Computed values

When an isolated pair of neutral Sn and Tl atoms (lowest electronic state found) is calculated with scalar-relativistic r2SCAN, the highest occupied one-electron energy level at an internuclear separation of 0.4 Å is -3.98 eV, the highest occupied one-electron energy level at an internuclear separation of 0.45 Å is -2.88 eV, the highest occupied one-electron energy level at an internuclear separation of 0.5 Å is -2.48 eV, the highest occupied one-electron energy level at an internuclear separation of 0.6 Å is -3.30 eV, the highest occupied one-electron energy level at an internuclear separation of 0.7 Å is -2.48 eV and the highest occupied one-electron energy level at an internuclear separation of 0.8 Å is -1.57 eV.

When lone copper atom on a free-standing one-layer GaSe membrane with one missing Se atom in the top face is calculated with RPBE on r2SCAN+rVV10 geometries (remark: not checked against measurements; a trap on the path costs more to leave; from below, a trap on the path costs more to leave; leaving the opening costs more), the penetration barrier from above, relative to the landing site is 1.10 eV and the Eb(bottom→top) through the sheet, referenced to the landing site is 0.05 eV.

When an O atom (bonded to 3 In and 1 Zn; 3.96 Å from the defect) at interstitial H (charge +1; as a hydroxyl; nearest metals In at 2.5 Å, In at 2.6 Å, In at 2.6 Å, In at 2.9 Å and In at 3.1 Å) in amorphous In-Ga-Zn oxide (In:Ga:Zn = 10:1:1) is calculated with r2SCAN (remark: such values missed their lab check; a learned potential made the glass), the ¹⁷O quadrupole coupling C_Q (eQV_zz/h) is -1.35 MHz and the η (EFG) is 0.66.

We ran ωB97M-V//r2SCAN+rVV10 on the etch step *Ge + *OH + HF(g) → *Ge-F + H2O(g) (HF turning OH into H2O; once the site has reacted with 1 HF) on bare r-GeO₂(110) (r = rutile) (1.07 nm² cell) (remark: not checked against measurements; sensitive to the slab's thickness) and found that its activation energy from the adsorbed state is 0.18 eV, its ETS relative to the separated reactants is -0.42 eV and its reverse barrier from the adsorbed products is 0.17 eV.

When the ligand transfer F* + Si(CH3)4 → CH3* + SiF(CH3)3, which hands CH3 to a top In atom (originally bonded to 6 F) on InF₃(01-12) (1.17 nm² cell) is calculated with r2SCAN+rVV10 (remark: not checked against measurements), the reactant adsorption energy before reaction (negative means binding) is -0.44 eV, the energy of the separated products relative to the separated reactants is -0.01 eV, the energy of the adsorbed products relative to the separated reactants, before desorption is -1.05 eV and the energy of the desorbed gaseous product relative to its adsorbed state is 1.05 eV.

We ran ωB97X-D3(BJ) on gaseous Nb(NtBu)(OH)2⁺ (singlet, cation of: (tert-butylimido)dihydroxoniobium) and found that its Hirshfeld charge on Nb is 1.20 e, its q_Hirshfeld(NtBu) is 0.00 e and its Hirshfeld partial charge of each hydroxide ligand is -0.10 e.

We ran r2SCAN on an O atom (bonded to 2 In and 1 Ga; 3.20 Å from the defect) at interstitial H (charge -1; as H on metal; nearest metals In at 1.9 Å, In at 2.0 Å, Ga at 2.8 Å, In at 3.0 Å and In at 3.1 Å) in In-Ga-Zn oxide (amorphous, 4:1:1 metal atomic ratio) (remark: not checked against measurements; a learned potential made the glass; usually not the lowest form at this charge; without the cell's charged background, about 0.2 eV higher per unit of positive charge; with the core hole its sign may differ) and found that its O 1s XPS binding energy shift (initial-state approximation) referenced to the mean of all O sites in the defect-free film is 0.01 eV and its O 1s binding energy shift in the initial-state approximation, relative to the same atom without the defect is -0.01 eV.

We ran LAK with a full core hole on r2SCAN geometries on the mean spectrum of 8 random O atoms in amorphous ternary oxide containing indium and zinc in a mole ratio of 1 to 3 (defect-free, quenched sample 2, 1 eV broadening, energy scale calibrated to ZnO's measured peak) (remark: not checked against measurements; a learned potential made the glass) and found that its σ_peak (O K-edge absorption, 1st of 2 peaks) is 0.89 Mb and its O K-edge absorption cross section at the 2nd of 2 peaks is 0.76 Mb.

When a Zn atom (bonded to 5 O; 3.83 Å from the defect) at an O vacancy holding one H (charge +1; as H on metal; the missing O was bonded to 2 Ga and 2 Zn; nearest metals Ga at 1.9 Å, Zn at 2.1 Å, Zn at 2.5 Å, Ga at 3.0 Å and Zn at 3.1 Å) in In-Ga-Zn oxide (amorphous, 1:3:6 metal atomic ratio) is calculated with HSE06 on r2SCAN geometries (remark: such values missed their lab check; a learned potential made the glass), the C_Q(⁶⁷Zn) is -25.8 MHz.

We ran HSE06 on r2SCAN+rVV10 geometries on t-Pb₀.₆₆₇Sr₀.₃₃₃TiO₃, 180° domain wall, (100) wall plane (one random arrangement of 180 sites) (remark: not checked against measurements) and found that its areal energy density of the domain wall is 79 mJ/m².

When Cl_O in free-standing monolayer SnO is calculated with HSE06 (remark: the same atoms are lower as another defect; such values missed their lab check), the (+/0) defect level above the top of the valence band is 2.20 eV, the (+/0) defect level below the bottom of the conduction band is 1.79 eV, the Fermi-level position of the +1/0 charge-state transition, with the vacuum level as zero is -3.90 eV, the (0/-) defect level above the top of the valence band is 2.72 eV, the (0/-) defect level below the bottom of the conduction band is 1.27 eV and the Fermi-level position of the 0/-1 charge-state transition, with the vacuum level as zero is -3.38 eV.

When the Hf_Ni defect 0.7 Å beneath the Si-terminated (111) surface of NiSi₂ is calculated with BEEF-vdW on rescaled rev-vdW-DF2 geometries (remark: the same calculation in rev-vdW-DF2 missed its lab check on pure metals; reference state: a whole plane shifted sideways, so it may depend on the slab's size; reference state: metastable, as a structure with a displaced host atom lies lower), the E_seg (vs. equivalent site 3.8 Å deep, negative when this site is preferred) is -1.24 eV.

When CHOH(ads) → CH(ads) + OH(ads) on mixed-terminated (Al/Rh) RhAl(110) is calculated with RPBE//rev-vdW-DF2, the activation energy from the adsorbed reactant is 0.45 eV.

We ran r2SCAN+rVV10 on rescaled r2SCAN geometries on P bound to the Al vacancy in AlTi (space group #123) (P next to 8 Ti and 4 Al) (remark: not checked against measurements; run without spin, though r2SCAN would give the crystal moments) and found that its interstitial P–vacancy binding energy without zero-point correction (positive = attractive) is 4.63 eV and its trapping energy of interstitial phosphorus at the vacancy (positive if trapping is favourable, including r2SCAN zero-point energy) is 4.68 eV.

When an O atom (bonded to 3 Ga; 3.27 Å from the defect) at an O vacancy holding two H (charge +2; as one H on metal and a hydroxyl; the missing O was bonded to 3 Ga; nearest metals Ga at 1.6 Å, Ga at 2.0 Å, Ga at 2.3 Å, Zn at 3.1 Å and Ga at 3.2 Å) in amorphous ternary oxide containing gallium and zinc in a mole ratio of 2 to 1 is calculated with LAK on r2SCAN geometries (remark: such values missed their lab check; a learned potential made the glass), the ¹⁷O quadrupole coupling C_Q (eQV_zz/h) is 4.64 MHz.

When a free-standing (101) film of 5 cation layers cut from tetragonal (P42/nmc) Hf0.5Zr0.5O2 (indexed on a 3.6 × 3.6 × 5.2 Å cell, Hf and Zr in alternate planes, with 1 HF taken up on each face per 45 Å² cell) is calculated with r2SCAN+rVV10 (remark: not checked against measurements; sensitive to the arrangement of H), the mean bond length of F bound to 1 cation (at the face with the higher vacuum level) is 1.95 Å, the mean Bader charge of F bound to 1 cation (at the face with the higher vacuum level) is -0.73 e, the average bond length d_avg of O coordinated to 3 metal atoms at the surface with higher E_vac is 2.16 Å, the average Bader charge of 3-fold cation-coordinated oxygen at the higher-vacuum-level surface is -1.33 e, the average bond length d_avg of O coordinated to 4 metal atoms at the surface with higher E_vac is 2.21 Å and the average Bader charge of 4-fold cation-coordinated oxygen at the higher-vacuum-level surface is -1.33 e.

When an O atom (bonded to 1 In, 1 Ga and 2 Zn; 3.85 Å from the defect) at interstitial H (charge -1; as H on metal; nearest metals Zn at 1.7 Å, In at 1.9 Å, Zn at 2.6 Å, Ga at 2.8 Å and Ga at 3.0 Å) in a-InGaZnO₄ cooled at a rate of 270 × 10¹² K/s is calculated with r2SCAN (remark: such values missed their lab check; a learned potential made the glass; usually not the lowest form at this charge), the ¹⁷O quadrupole coupling C_Q (eQV_zz/h) is 4.21 MHz and the η (EFG) is 0.64.

We ran LAK on r2SCAN geometries on an O atom (neighbours Zn at 1.88 Å (which has 3 O), Zn at 1.95 Å (4 O), Zn at 1.97 Å (4 O); 2.62 Å from the defect) at interstitial H (charge 0; as H on metal; nearest metals Zn at 1.7 Å, Zn at 1.7 Å, Zn at 2.4 Å, Zn at 2.5 Å and Zn at 2.9 Å) in amorphous In-Zn oxide (In:Zn = 1:5) (remark: a learned potential made the glass; the structure isn't a minimum in HSE06; this form is never the stable one in HSE06) and found that its s-orbital spin population in the atom's PAW sphere is 0.002 electrons and its spin-up minus spin-down p occupancy of the atom's PAW sphere is 0.086 electrons.

When an added Mo atom in a-GeO₂ (charge +1, Fermi level at mid-gap, mean over cells' lowest sites) is calculated with PBEsol on r2SCAN geometries (remark: not checked against measurements; a learned potential made the glass), the incorporation energy with respect to bulk Mo is -0.73 eV and the incorporation energy relative to an isolated Mo atom is -7.85 eV.

When the reaction CpH* → (Cp)* + H* on Al-terminated θ-CuAl2(001) is calculated with rev-vdW-DF2, the length of the breaking C-H bond in the transition state is 1.63 Å, the abs(ν_imag) at the TS, rigid slab is 704 cm⁻¹, the net Bader charge of the adsorbate at the transition state is -1.50 e and the ZPVE correction to the forward barrier height is -0.19 eV.

We ran PBEsol on a 4-atom W cluster on bare MgO(100) (unreacted with the surface) (remark: the same calculation in r2SCAN+rVV10 missed its lab check; the flat form isn't level) and found that its energy of the heaped or upright form less the flat-lying form is 0.32 eV.

When the reaction HfCl4 → HfCl3* + Cl* at a full inhibitor layer of acetic acid (bound by AcOH → C2H3O* + O* + ½ H2; 3.9 per nm²), less one molecule per cell, on bare Mo(110) slab (1.54 nm² cell) is calculated with rev-vdW-DF2//r2SCAN+rVV10 (remark: not checked against measurements; from a constrained structure, not a true saddle), the apparent activation energy relative to the separated reactants is -2.32 eV and the ΔETS, inhibited minus uninhibited surface, each at its best site is 0.52 eV.

When L10 CdPd is calculated with RPBE + Boltzmann transport (remark: the same calculation in r2SCAN missed its lab check), the phonon-limited electrical resistivity along a at 295 K is 5.00 μΩ-cm, the phonon-limited electrical resistivity along c at 295 K is 2.50 μΩ-cm and the directionally averaged electron-phonon resistivity at 295 K is 3.75 μΩ-cm.

When the reaction SiCl2* → SiCl* + Cl* (decomposition of an adsorbed fragment; the group's Cl moves to a surface Si atom that is two bonds from its site) bridging the two atoms of one dimer (Si and Si) on otherwise clean Si(001)-2×1 (2.36 nm² cell) is calculated with rev-vdW-DF2//r2SCAN+rVV10 (remark: r2SCAN+rVV10 missed its lab check on barriers; a state with two lone dangling bonds may have a lower, spin-polarized form), the forward reaction barrier, Ea,fwd is 0.53 eV and the reverse activation energy is 0.55 eV.